First-principles data

Formula & System & Theory & Remark & Result \\
\hline
the gas-phase ion-pair formation e⁻ + SeBr4 → SeBr3⁺ + Br⁻ + e⁻ & - & B2GP-PLYP-D3(BJ)//ωB97X-D3(BJ) & not checked against measurements & thermodynamic threshold (T = 0 K) 5.88 eV \\
diamond cubic silicon & Ge_i center, charge +1, spin 1/2, about C3v symmetry, nucleus: Ge with 7 Si at 2.46 to 2.71 Å, part of the defect and with the most spin & PBEsol on HSE06 geometries & this charge is never the stable one; probably depends on the cell's size; the isotropic part lacks core polarization & isotropic ⁷³Ge hyperfine constant -3.27 MHz; anisotropic ⁷³Ge hyperfine coupling constant b (A∥ = a + 2b) -6.21 MHz \\